At the binary-encounter-Bethe (BEB) theory on G0W0 levels//ωB97X-D3(BJ) level, gaseous BrCN (name: cyanogen bromide) (remark: not checked against measurements) shows a k$_{iz}$ (Maxwellian, T$_{e}$ = 2 eV) of 8.7e-17 m³/s, a k$_{iz}$ (Maxwellian, T$_{e}$ = 3 eV) of 9.5e-16 m³/s, a k$_{iz}$ (Maxwellian, T$_{e}$ = 5 eV) of 7.5e-15 m³/s and a k$_{iz}$ (Maxwellian, T$_{e}$ = 10 eV) of 4.4e-14 m³/s.
According to binary-encounter-Bethe (BEB) theory on G0W0 levels//ωB97X-D3(BJ), gaseous TaCl4(NMe2) (name: tetrachloro(dimethylamido)tantalum) (remark: not checked against measurements) has a k$_{iz}$ (Maxwellian, T$_{e}$ = 2 eV) of 5.5e-16 m³/s, a k$_{iz}$ (Maxwellian, T$_{e}$ = 3 eV) of 5.1e-15 m³/s, a k$_{iz}$ (Maxwellian, T$_{e}$ = 5 eV) of 3.5e-14 m³/s and a k$_{iz}$ (Maxwellian, T$_{e}$ = 10 eV) of 1.9e-13 m³/s.
At the binary-encounter-Bethe (BEB) theory on G0W0 levels//ωB97X-D3(BJ) level, gaseous GaMe3(SMe2) (name: (dimethyl sulfide)trimethylgallium) (remark: not checked against measurements) shows a k$_{iz}$ (Maxwellian, T$_{e}$ = 2 eV) of 7.1e-16 m³/s, a k$_{iz}$ (Maxwellian, T$_{e}$ = 3 eV) of 5.4e-15 m³/s, a k$_{iz}$ (Maxwellian, T$_{e}$ = 5 eV) of 3.4e-14 m³/s and a k$_{iz}$ (Maxwellian, T$_{e}$ = 10 eV) of 1.7e-13 m³/s.
According to binary-encounter-Bethe (BEB) theory on G0W0 levels//ωB97X-D3(BJ), gaseous IrMeF (name: fluoro(methyl)iridium) (remark: not checked against measurements; a ground state's spin is unsure) has a k$_{iz}$ (Maxwellian, T$_{e}$ = 2 eV) of 4.2e-16 m³/s, a k$_{iz}$ (Maxwellian, T$_{e}$ = 3 eV) of 3e-15 m³/s, a k$_{iz}$ (Maxwellian, T$_{e}$ = 5 eV) of 1.7e-14 m³/s and a k$_{iz}$ (Maxwellian, T$_{e}$ = 10 eV) of 8.1e-14 m³/s.
According to binary-encounter-Bethe (BEB) theory on G0W0 levels//ωB97X-D3(BJ), gaseous TaCl3Br (name: bromotrichlorotantalum) (remark: not checked against measurements) has a k$_{iz}$ (Maxwellian, T$_{e}$ = 2 eV) of 5.8e-16 m³/s, a k$_{iz}$ (Maxwellian, T$_{e}$ = 3 eV) of 4.4e-15 m³/s, a k$_{iz}$ (Maxwellian, T$_{e}$ = 5 eV) of 2.8e-14 m³/s and a k$_{iz}$ (Maxwellian, T$_{e}$ = 10 eV) of 1.4e-13 m³/s.
At the binary-encounter-Bethe (BEB) theory on G0W0 levels//ωB97X-D3(BJ) level, gaseous MoCl4(PMe3)2 (name: tetrachlorobis(trimethylphosphine)molybdenum) (remark: not checked against measurements) shows a k$_{iz}$ (Maxwellian, T$_{e}$ = 2 eV) of 1.7e-15 m³/s, a k$_{iz}$ (Maxwellian, T$_{e}$ = 3 eV) of 1.3e-14 m³/s, a k$_{iz}$ (Maxwellian, T$_{e}$ = 5 eV) of 7.7e-14 m³/s and a k$_{iz}$ (Maxwellian, T$_{e}$ = 10 eV) of 3.7e-13 m³/s.
At the binary-encounter-Bethe (BEB) theory on G0W0 levels//ωB97X-D3(BJ) level, gaseous MeCHO (name: acetaldehyde) (remark: not checked against measurements) shows a k$_{iz}$ (Maxwellian, T$_{e}$ = 2 eV) of 8.2e-17 m³/s, a k$_{iz}$ (Maxwellian, T$_{e}$ = 3 eV) of 8e-16 m³/s, a k$_{iz}$ (Maxwellian, T$_{e}$ = 5 eV) of 6.3e-15 m³/s and a k$_{iz}$ (Maxwellian, T$_{e}$ = 10 eV) of 3.8e-14 m³/s.
At the binary-encounter-Bethe (BEB) theory on G0W0 levels//ωB97X-D3(BJ) level, gaseous ZrF2(OH) (name: difluoro(hydroxo)zirconium) (remark: not checked against measurements) shows a k$_{iz}$ (Maxwellian, T$_{e}$ = 2 eV) of 4e-16 m³/s, a k$_{iz}$ (Maxwellian, T$_{e}$ = 3 eV) of 2.2e-15 m³/s, a k$_{iz}$ (Maxwellian, T$_{e}$ = 5 eV) of 1.2e-14 m³/s and a k$_{iz}$ (Maxwellian, T$_{e}$ = 10 eV) of 5.7e-14 m³/s.
At the binary-encounter-Bethe (BEB) theory on G0W0 levels//ωB97X-D3(BJ) level, gaseous SF5Br (name: bromopentafluorosulfur) (remark: not checked against measurements) shows a k$_{iz}$ (Maxwellian, T$_{e}$ = 2 eV) of 9.4e-17 m³/s, a k$_{iz}$ (Maxwellian, T$_{e}$ = 3 eV) of 1e-15 m³/s, a k$_{iz}$ (Maxwellian, T$_{e}$ = 5 eV) of 8.8e-15 m³/s and a k$_{iz}$ (Maxwellian, T$_{e}$ = 10 eV) of 5.8e-14 m³/s.
According to binary-encounter-Bethe (BEB) theory on G0W0 levels//ωB97X-D3(BJ), gaseous TaF(NH2) (name: amidofluorotantalum) (remark: not checked against measurements; a ground state's spin is unsure) has a k$_{iz}$ (Maxwellian, T$_{e}$ = 2 eV) of 1.2e-15 m³/s, a k$_{iz}$ (Maxwellian, T$_{e}$ = 3 eV) of 5.8e-15 m³/s, a k$_{iz}$ (Maxwellian, T$_{e}$ = 5 eV) of 2.4e-14 m³/s and a k$_{iz}$ (Maxwellian, T$_{e}$ = 10 eV) of 9e-14 m³/s.
According to binary-encounter-Bethe (BEB) theory on G0W0 levels//ωB97X-D3(BJ), gaseous InBr (name: indium monobromide) (remark: not checked against measurements) has a k$_{iz}$ (Maxwellian, T$_{e}$ = 2 eV) of 5.6e-16 m³/s, a k$_{iz}$ (Maxwellian, T$_{e}$ = 3 eV) of 3.8e-15 m³/s, a k$_{iz}$ (Maxwellian, T$_{e}$ = 5 eV) of 2e-14 m³/s and a k$_{iz}$ (Maxwellian, T$_{e}$ = 10 eV) of 8.3e-14 m³/s.
According to binary-encounter-Bethe (BEB) theory on G0W0 levels//ωB97X-D3(BJ), gaseous CHClBr (name: bromochloromethyl radical) (remark: not checked against measurements) has a k$_{iz}$ (Maxwellian, T$_{e}$ = 2 eV) of 3.1e-16 m³/s, a k$_{iz}$ (Maxwellian, T$_{e}$ = 3 eV) of 2.4e-15 m³/s, a k$_{iz}$ (Maxwellian, T$_{e}$ = 5 eV) of 1.5e-14 m³/s and a k$_{iz}$ (Maxwellian, T$_{e}$ = 10 eV) of 7.5e-14 m³/s.
At the binary-encounter-Bethe (BEB) theory on Hartree-Fock orbitals with an ωB97M-V threshold level, gaseous LaEt2(OH) (name: diethyl(hydroxo)lanthanum) (remark: not checked against measurements) shows a k$_{iz}$ (Maxwellian, T$_{e}$ = 2 eV) of 1.4e-15 m³/s, a k$_{iz}$ (Maxwellian, T$_{e}$ = 3 eV) of 7.3e-15 m³/s, a k$_{iz}$ (Maxwellian, T$_{e}$ = 5 eV) of 3.5e-14 m³/s and a k$_{iz}$ (Maxwellian, T$_{e}$ = 10 eV) of 1.5e-13 m³/s.
According to binary-encounter-Bethe (BEB) theory on G0W0 levels//ωB97X-D3(BJ), gaseous PtCl2(tmeda) (name: dichloro(tetramethylethylenediamine)platinum) (remark: not checked against measurements) has a k$_{iz}$ (Maxwellian, T$_{e}$ = 2 eV) of 1.9e-15 m³/s, a k$_{iz}$ (Maxwellian, T$_{e}$ = 3 eV) of 1.2e-14 m³/s, a k$_{iz}$ (Maxwellian, T$_{e}$ = 5 eV) of 6.5e-14 m³/s and a k$_{iz}$ (Maxwellian, T$_{e}$ = 10 eV) of 2.9e-13 m³/s.
At the binary-encounter-Bethe (BEB) theory on G0W0 levels//ωB97X-D3(BJ) level, gaseous AlCl3(thf) (name: trichloro(tetrahydrofuran)aluminium) (remark: not checked against measurements) shows a k$_{iz}$ (Maxwellian, T$_{e}$ = 2 eV) of 4.2e-16 m³/s, a k$_{iz}$ (Maxwellian, T$_{e}$ = 3 eV) of 4.1e-15 m³/s, a k$_{iz}$ (Maxwellian, T$_{e}$ = 5 eV) of 3e-14 m³/s and a k$_{iz}$ (Maxwellian, T$_{e}$ = 10 eV) of 1.7e-13 m³/s.
According to binary-encounter-Bethe (BEB) theory on G0W0 levels//ωB97X-D3(BJ), gaseous Ru(allyl)Cl(CO)3 (name: (allyl)tricarbonylchlororuthenium) (remark: not checked against measurements) has a k$_{iz}$ (Maxwellian, T$_{e}$ = 2 eV) of 7.7e-16 m³/s, a k$_{iz}$ (Maxwellian, T$_{e}$ = 3 eV) of 5.7e-15 m³/s, a k$_{iz}$ (Maxwellian, T$_{e}$ = 5 eV) of 3.5e-14 m³/s and a k$_{iz}$ (Maxwellian, T$_{e}$ = 10 eV) of 1.8e-13 m³/s.